[ωB97M-V//r²SCAN+rVV10] OH-terminated α-cristobalite SiO2(101), 4.9 single SiOH/nm², reaction O-SiMe3* + AlCl3 → O-AlCl2* + SiMe3Cl (inhibitor's displacement; following O-H* + SiMe3(NMe2) → O-SiMe3* + HNMe2; the grafted Si is bonded to one O of the surface), 1.63 nm² cell (remark: not checked against measurements): adsorption energy prior to reaction, negative for binding = -1.66 eV, ΔE_rxn from the separated reactants to the separated products, at the most favourable site found = -0.91 eV
[r²SCAN+rVV10] Si(110) with H termination away from the reaction site, reaction SiH3Cl(g) → SiH2Cl* + H* (dissociative adsorption) at two top atoms that surface each other across a trough (bare Si and bare Si), 1.25 nm² cell (remark: not checked against measurements): adsorption energy prior to reaction, negative for binding = -0.24 eV, product energy referenced to the separated reactants = -2.42 eV
[HSE06-D3(BJ)//r²SCAN+rVV10] H-covered pseudomorphic Si0.5Ge0.5(001)-2×1 with the in-plane lattice of Si, film strain −2.0%, reaction SiCl2(g) + H* → SiHCl2* (insertion in a surface bond) at a surface Si atom, 2.36 nm² cell (remark: not checked against measurements; one random arrangement of the alloy): adsorption energy prior to reaction, negative for binding = -0.95 eV, product energy referenced to the separated reactants = -2.18 eV
[r²SCAN+rVV10] β-Si3N4(0001) at a coverage of 6.0 F nm⁻² plus 6.0 NH nm⁻², ligand transfer F* + SiCl4 → Cl* + SiFCl3, which hands Cl to a top Si atom (originally bonded to 3 N and 1 F), 1.50 nm² cell (remark: not checked against measurements): pre-reaction adsorption energy, negative for a bound state = -0.39 eV, energy of reaction between the separated reactants and the separated products = 0.12 eV, E(adsorbed products) − E(separated reactants) = -0.32 eV, E_des of the gaseous product = 0.44 eV
[HSE06-D3(BJ)//r²SCAN+rVV10 with a CCSD(T) cluster correction] Ge(111) with a monolayer of H (one on each outermost Ge atom), etch step (*Ge)3GeH + HBr(g) → (*Ge)3GeBr + H2(g) (HBr replacing H), 1.25 nm² cell (remark: not checked against measurements): pre-reaction adsorption energy (negative = favorable) = -0.15 eV, net energy change from isolated reactants to isolated products = -0.88 eV, final-state energy relative to the separated reactants (products still adsorbed) = -0.93 eV, desorption energy of the gas-phase product = 0.05 eV